{"compound": "Be4S3O", "space_group": "P-43m, #215", "method": "PBEsol", "remark": "without LO-TO splitting", "highest Γ-point phonon frequency [1/cm]": 703}